DFT results

| crystal | symmetry | case | functional | remark | result |
|---|---|---|---|---|---|
| Mg2Cr2Fe4B7C | C2/m | far pair | GGA-PBEsol | - | electronic density of states near the Fermi level (within about 0.4 eV) 0.527 states/eV per atom; spin polarization around the Fermi energy -10.68 %; net spin magnetic moment per cell 8.068 μB; maximum site-projected spin moment 1.100 μB; pairwise interaction energy ΔE_int (positive = repulsive) -0.008 eV |
| AuPd6Pt | P4/mmm | - | r²SCAN+SOC | - | electronic density of states near the Fermi level (within about 0.4 eV) 1.426 states/eV per atom |
| SnTa2Te6 | C2/m | - | r²SCAN+rVV10 | - | electronic density of states near the Fermi level (within about 0.4 eV) 0.453 states/eV per atom; Voigt–Reuss–Hill shear modulus 19.08 GPa; Young's modulus (Voigt–Reuss–Hill average) 47.38 GPa; polycrystalline Poisson's ratio ν (Hill average) 0.241 |
| ZrHf3Se4Te4 | P3m1 | Te-site P (P_Te) (site 2 of 4), 1 in 12 | r²SCAN+D3(BJ) | - | electronic density of states near the Fermi level (within about 0.4 eV) 0.167 states/eV per atom |
| InAgPdHf | F-43m | - | HSE06 | - | electronic density of states near the Fermi level (within about 0.4 eV) 0.307 states/eV per atom |
| Mo2CrMn3 | R-3m | W substituting for Mo, 1 in 8 | r²SCAN+rVV10 | doubtful | electronic density of states near the Fermi level (within about 0.4 eV) 0.907 states/eV per atom; spin polarization around the Fermi energy -8.33 %; net spin magnetic moment per cell 20.28 μB; maximum site-projected spin moment 2.363 μB |
| V3Zr2Hf3N8 | R3m | N-site O (O_N) (site 5 of 8), 4.17% O | GGA-PBEsol | doubtful | electronic density of states near the Fermi level (within about 0.4 eV) 0.488 states/eV per atom; spin polarization around the Fermi energy 5.78 %; net spin magnetic moment per cell 0.789 μB; maximum site-projected spin moment 0.877 μB |
| RuMoTi2 | P4/mmm | neutral antisite Mo on the Ti sublattice (Mo_Ti), 32-atom cell | r²SCAN | - | electronic density of states near the Fermi level (within about 0.4 eV) 0.769 states/eV per atom |
| AlV4C2 | Cmcm | - | GGA-PBEsol | - | electronic density of states near the Fermi level (within about 0.4 eV) 0.639 states/eV per atom |
| AlVNb6 | Pm-3 | vanadium-site Hf (Hf_V), 1 in 4 | r²SCAN | - | electronic density of states near the Fermi level (within about 0.4 eV) 1.004 states/eV per atom |
| La6Ge2AsTe3 | P-1 | neutral La monovacancy (V_La) (next to 2 As, 1 Ge and 3 Te), 36-atom cell | r²SCAN | doubtful: the average over energy may be far from the value at the Fermi level itself, and can even change the other way | electronic density of states near the Fermi level (within about 0.4 eV) 0.276 states/eV per atom |
| Ni2IrRu4 | P3m1 | Ru-site Pt (Pt_Ru) (site 5 of 8), 12.5% Pt | r²SCAN+rVV10 | - | electronic density of states near the Fermi level (within about 0.4 eV) 1.142 states/eV per atom |